compound	space group	system	method	remark	result
free-standing (10-11) film of 2 cation layers cut from hexagonal (P-3m1) La2O3	-	Miller indices referred to a 3.9 × 3.9 × 6.1 Å cell, clean surface	r2SCAN+rVV10	not checked against measurements; the film left that phase as it relaxed, and what it became depends on the search	average bond length d_avg in cation layer 1 from the surface (mean of both sides of the slab) 2.399 Å
Al_i in amorphous Si₄O₅N₂	-	charge state +2, ground-state site in each structural model, averaged over models	r²SCAN	a learned potential made the glass; charge or spin leaves the guest in some cells	net atomic charge of Al from Bader analysis 1.72 e; net magnetic moment (spin) 1 μ_B
N on O's site in a stack of monoclinic HfO2(010) between Mo(110) electrodes	-	9.7 Å from the electrode's outer plane at interface 1, in the monoclinic HfO2, at a site bonded to 3 Hf, 9.4×10¹³ per cm²	LAK	one site in one model	stable charge state for E_F at the electrode Fermi level -1 e; Bader electrons gained by the electrode from the defect -0.25; Bader charge on N -1.72 e
substitutional Ge on an Ga site with added H near the amorphous Al₂O₃/amorphous InGaZnO₄ interface	-	z = 2.2 Å into amorphous InGaZnO₄, with z = 0 at interface 1	HISS	one site in one model; not checked against measurements	passivation reaction energy at the midgap Fermi level of amorphous InGaZnO₄, chemical potential set by H₂ molecules (negative if exothermic) -2.34 eV
clean W(110)	-	ordered monolayer of the alcohol C8H18O (R-OH → RO* + ½ H2, R = octyl), 2-molecule cell, 4.04 molecules/nm²	BEEF-vdW on rev-vdW-DF2 geometries	this kind of calculation missed its lab check; such changes were mostly too negative	work function change upon coating -2.16 eV
isolated neutral Ar–Se atom pair	-	classical trajectories on the repulsive branch of the lowest potential curve found, at the stated c.m. energy	scalar-relativistic r2SCAN	not checked against measurements	diffusion cross-section Q⁽¹⁾ at E = 100 eV 3.91 Å²; diffusion cross-section Q⁽¹⁾ at E = 300 eV 2.30 Å²; diffusion cross-section Q⁽¹⁾ at E = 1000 eV 1.11 Å²; diffusion cross-section Q⁽¹⁾ at E = 3000 eV 0.539 Å²
tetragonal (P42/nmc) HfO2 with Sc on 6.25% of the cation sites, compensating vacancies on 1.56% of the O sites and uncompensated vacancies on 3.12% of the O sites	-	stress-free, one quasi-random Hf30Sc2O61 cell	r²SCAN	not checked against measurements; the tetragonal cell is distorted, and is tetragonal only on average	mean optical dielectric constant 4.99
hydroxylated monoclinic HfO2(-111), with 2.3 terminal OH and 2.3 bridging OH per nm²	-	band of the torsion of OH bonded to Hf (one mode per cell) at the reacting site before the step (O)2HfCl2* + H2O → (O)2HfCl(OH)* + HCl (earlier: HfCl4 binds at O-H and loses Cl as HCl, then the grafted group loses Cl as HCl to another O-H), 1.3 nm² cell	GGA-PBEsol	not checked against measurements	per-cell infrared absorption intensity for light polarized normal to the surface 32 km/mol
reaction Ru(acac)3(g) + 15/2 H2(g) → Ru(s) + 6 CO(g) + 9 CH4(g)	-	acac: acetylacetonate	r2SCAN+rVV10//rev-vdW-DF2	this method missed its lab check, putting depositions too far uphill	electronic energy change of the reaction, ΔE -0.49 eV; free energy change of the reaction at 200 °C, 1 bar of each gas -5.52 eV; free energy change of the reaction at 300 °C, 1 bar of each gas -6.64 eV; free energy change of the reaction at 400 °C, 1 bar of each gas -7.72 eV
monolayer H-MoTe2 on a polar monolayer of α-In2Se3	-	2×2 on √3×√3 cells, rotated by 30°, the polar layer strained to fit, the polar layer's dipole away from H-MoTe2, which lies on its sixfold side	rev-vdW-DF2	not checked against measurements; rough, as the gap is nearly or fully closed	valence band edge of H-MoTe2 relative to the vacuum below the polar layer -4.461 eV; conduction band offset (H-MoTe2's edge minus the polar layer's) 1.182 eV; conduction band edge of H-MoTe2 relative to the vacuum below the polar layer -3.310 eV
4H-silicon carbide	P6₃mc	boron interstitial defect, total magnetization (μB): 0 for q = +3, 1 for q = +2, metastable minimum for q = +2	r²SCAN	from an extrapolated curve; such values missed their lab check	structural relaxation energy of the q = +2 state from the atomic positions of the q = +3 state 1.38 eV
reaction MoH2Cp2* → MoH2(Cp)* + (Cp)* on Mo(110) precovered with 11.4 O per nm²	-	simulation cell of 1.75 nm² in the surface plane	optB88-vdW//rev-vdW-DF2	the same calculation in rev-vdW-DF2 missed its lab check on clean surfaces' barriers; the layer has a lower arrangement that the search missed; the barrier may be far too high, as the path may not begin at the reactant's lowest pose	E_TS − E_IS, with the adsorbed reactant as initial state 1.73 eV; TS energy vs. gas-phase reactant -0.10 eV